First-principles data

Within G0W0@ωB97X-D3(BJ)//ωB97X-D3(BJ), gaseous AlMe2(OEt) (name: ethoxodimethylaluminium) is found to have a negative of the energy of occupied level 1 relative to vacuum, counted from the highest, degenerate levels grouped of 10.1 eV.

gaseous GeCl4(PMe3) (name: tetrachloro(trimethylphosphine)germanium) was studied in G0W0@ωB97X-D3(BJ)//ωB97X-D3(BJ), where its negative of the energy of occupied level 1 relative to vacuum, counted from the highest, degenerate levels grouped equals 9.8 eV, its negative of the energy of occupied level 2 relative to vacuum, counted from the highest, degenerate levels grouped equals 10.5 eV, its negative of the energy of occupied level 3 relative to vacuum, counted from the highest, degenerate levels grouped equals 11.1 eV, its negative of the energy of occupied level 4 relative to vacuum, counted from the highest, degenerate levels grouped equals 11.4 eV, its negative of the energy of occupied level 5 relative to vacuum, counted from the highest, degenerate levels grouped equals 11.9 eV and its negative of the energy of occupied level 6 relative to vacuum, counted from the highest, degenerate levels grouped equals 13.1 eV.

gaseous Sn(dmamp)2 (name: bis(1-dimethylamino-2-methyl-2-propoxo)tin) was studied in G0W0@ωB97X-D3(BJ)//ωB97X-D3(BJ), where its negative of the energy of occupied level 1 relative to vacuum, counted from the highest, degenerate levels grouped equals 7.3 eV.

gaseous CoF3 (name: cobalt trifluoride) was studied in G0W0@ωB97X-D3(BJ)//ωB97X-D3(BJ) (remark: not checked against measurements), where its negative of the energy of occupied level 1 relative to vacuum, counted from the highest, degenerate levels grouped equals 13.8 eV, its negative of the energy of occupied level 2 relative to vacuum, counted from the highest, degenerate levels grouped equals 14.1 eV, its negative of the energy of occupied level 3 relative to vacuum, counted from the highest, degenerate levels grouped equals 14.6 eV, its negative of the energy of occupied level 4 relative to vacuum, counted from the highest, degenerate levels grouped equals 15.1 eV, its negative of the energy of occupied level 5 relative to vacuum, counted from the highest, degenerate levels grouped equals 15.1 eV and its negative of the energy of occupied level 6 relative to vacuum, counted from the highest, degenerate levels grouped equals 15.4 eV.

Within G0W0@ωB97X-D3(BJ)//ωB97X-D3(BJ), gaseous ReO3H (name: hydridotrioxorhenium) (remark: not checked against measurements) is found to have a negative of the energy of occupied level 1 relative to vacuum, counted from the highest, degenerate levels grouped of 12.7 eV, a negative of the energy of occupied level 2 relative to vacuum, counted from the highest, degenerate levels grouped of 13.1 eV, a negative of the energy of occupied level 3 relative to vacuum, counted from the highest, degenerate levels grouped of 14.5 eV, a negative of the energy of occupied level 4 relative to vacuum, counted from the highest, degenerate levels grouped of 15.3 eV, a negative of the energy of occupied level 5 relative to vacuum, counted from the highest, degenerate levels grouped of 15.8 eV and a negative of the energy of occupied level 6 relative to vacuum, counted from the highest, degenerate levels grouped of 16.3 eV.

gaseous SiH3(OiPr) (name: isopropoxysilane) was studied in G0W0@ωB97X-D3(BJ)//ωB97X-D3(BJ), where its negative of the energy of occupied level 1 relative to vacuum, counted from the highest, degenerate levels grouped equals 10.7 eV, its negative of the energy of occupied level 2 relative to vacuum, counted from the highest, degenerate levels grouped equals 11.5 eV, its negative of the energy of occupied level 3 relative to vacuum, counted from the highest, degenerate levels grouped equals 12.4 eV, its negative of the energy of occupied level 4 relative to vacuum, counted from the highest, degenerate levels grouped equals 12.7 eV, its negative of the energy of occupied level 5 relative to vacuum, counted from the highest, degenerate levels grouped equals 13.2 eV and its negative of the energy of occupied level 6 relative to vacuum, counted from the highest, degenerate levels grouped equals 13.8 eV.

Within G0W0@ωB97X-D3(BJ)//ωB97X-D3(BJ), gaseous BHCl (name: chlorohydridoboron) (remark: not checked against measurements) is found to have a negative of the energy of occupied level 1 relative to vacuum, counted from the highest, degenerate levels grouped of 8.9 eV, a negative of the energy of occupied level 2 relative to vacuum, counted from the highest, degenerate levels grouped of 12.8 eV, a negative of the energy of occupied level 3 relative to vacuum, counted from the highest, degenerate levels grouped of 13.3 eV, a negative of the energy of occupied level 4 relative to vacuum, counted from the highest, degenerate levels grouped of 14.6 eV, a negative of the energy of occupied level 5 relative to vacuum, counted from the highest, degenerate levels grouped of 15.0 eV and a negative of the energy of occupied level 6 relative to vacuum, counted from the highest, degenerate levels grouped of 17.2 eV.

Within G0W0@ωB97X-D3(BJ)//ωB97X-D3(BJ), gaseous ZrHF3 (name: trifluorohydridozirconium) (remark: not checked against measurements) is found to have a negative of the energy of occupied level 1 relative to vacuum, counted from the highest, degenerate levels grouped of 11.7 eV, a negative of the energy of occupied level 2 relative to vacuum, counted from the highest, degenerate levels grouped of 15.3 eV, a negative of the energy of occupied level 3 relative to vacuum, counted from the highest, degenerate levels grouped of 15.9 eV, a negative of the energy of occupied level 4 relative to vacuum, counted from the highest, degenerate levels grouped of 16.4 eV, a negative of the energy of occupied level 5 relative to vacuum, counted from the highest, degenerate levels grouped of 35.5 eV and a negative of the energy of occupied level 6 relative to vacuum, counted from the highest, degenerate levels grouped of 36.3 eV.

gaseous AlMe3(OH2) (name: aquatrimethylaluminium) was studied in G0W0@ωB97X-D3(BJ)//ωB97X-D3(BJ), where its negative of the energy of occupied level 1 relative to vacuum, counted from the highest, degenerate levels grouped equals 9.5 eV.

Within G0W0@ωB97X-D3(BJ)//ωB97X-D3(BJ), gaseous CCl2Br2 (name: dibromodichloromethane) is found to have a negative of the energy of occupied level 1 relative to vacuum, counted from the highest, degenerate levels grouped of 10.7 eV, a negative of the energy of occupied level 2 relative to vacuum, counted from the highest, degenerate levels grouped of 11.0 eV, a negative of the energy of occupied level 3 relative to vacuum, counted from the highest, degenerate levels grouped of 11.7 eV, a negative of the energy of occupied level 4 relative to vacuum, counted from the highest, degenerate levels grouped of 11.9 eV, a negative of the energy of occupied level 5 relative to vacuum, counted from the highest, degenerate levels grouped of 12.2 eV and a negative of the energy of occupied level 6 relative to vacuum, counted from the highest, degenerate levels grouped of 13.0 eV.

gaseous AlH2(NMe2) (name: (dimethylamido)dihydridoaluminium) was studied in G0W0@ωB97X-D3(BJ)//ωB97X-D3(BJ), where its negative of the energy of occupied level 1 relative to vacuum, counted from the highest, degenerate levels grouped equals 8.8 eV.

gaseous BHMeCl (name: chloro(methyl)borane) was studied in G0W0@ωB97X-D3(BJ)//ωB97X-D3(BJ), where its negative of the energy of occupied level 1 relative to vacuum, counted from the highest, degenerate levels grouped equals 11.3 eV, its negative of the energy of occupied level 2 relative to vacuum, counted from the highest, degenerate levels grouped equals 12.5 eV, its negative of the energy of occupied level 3 relative to vacuum, counted from the highest, degenerate levels grouped equals 13.2 eV, its negative of the energy of occupied level 4 relative to vacuum, counted from the highest, degenerate levels grouped equals 13.6 eV, its negative of the energy of occupied level 5 relative to vacuum, counted from the highest, degenerate levels grouped equals 14.7 eV and its negative of the energy of occupied level 6 relative to vacuum, counted from the highest, degenerate levels grouped equals 15.4 eV.

Within G0W0@ωB97X-D3(BJ)//ωB97X-D3(BJ), gaseous HC3N (name: cyanoacetylene) is found to have a negative of the energy of occupied level 1 relative to vacuum, counted from the highest, degenerate levels grouped of 11.8 eV, a negative of the energy of occupied level 2 relative to vacuum, counted from the highest, degenerate levels grouped of 14.0 eV, a negative of the energy of occupied level 3 relative to vacuum, counted from the highest, degenerate levels grouped of 14.4 eV and a negative of the energy of occupied level 4 relative to vacuum, counted from the highest, degenerate levels grouped of 18.9 eV.

Within G0W0@ωB97X-D3(BJ)//ωB97X-D3(BJ), gaseous AlMe(NiPr2) (name: (diisopropylamido)(methyl)aluminium) (remark: not checked against measurements) is found to have a negative of the energy of occupied level 1 relative to vacuum, counted from the highest, degenerate levels grouped of 7.2 eV, a negative of the energy of occupied level 2 relative to vacuum, counted from the highest, degenerate levels grouped of 8.2 eV, a negative of the energy of occupied level 3 relative to vacuum, counted from the highest, degenerate levels grouped of 10.3 eV, a negative of the energy of occupied level 4 relative to vacuum, counted from the highest, degenerate levels grouped of 10.7 eV, a negative of the energy of occupied level 5 relative to vacuum, counted from the highest, degenerate levels grouped of 11.6 eV and a negative of the energy of occupied level 6 relative to vacuum, counted from the highest, degenerate levels grouped of 11.7 eV.

gaseous HfF3(NMe2) (name: (dimethylamido)trifluorohafnium) was studied in G0W0@ωB97X-D3(BJ)//ωB97X-D3(BJ) (remark: not checked against measurements), where its negative of the energy of occupied level 1 relative to vacuum, counted from the highest, degenerate levels grouped equals 9.4 eV, its negative of the energy of occupied level 2 relative to vacuum, counted from the highest, degenerate levels grouped equals 12.2 eV, its negative of the energy of occupied level 3 relative to vacuum, counted from the highest, degenerate levels grouped equals 13.8 eV, its negative of the energy of occupied level 4 relative to vacuum, counted from the highest, degenerate levels grouped equals 14.5 eV, its negative of the energy of occupied level 5 relative to vacuum, counted from the highest, degenerate levels grouped equals 14.6 eV and its negative of the energy of occupied level 6 relative to vacuum, counted from the highest, degenerate levels grouped equals 15.1 eV.

gaseous SnH2(OH)2 (name: dihydridodihydroxotin) was studied in G0W0@ωB97X-D3(BJ)//ωB97X-D3(BJ), where its negative of the energy of occupied level 1 relative to vacuum, counted from the highest, degenerate levels grouped equals 11.4 eV.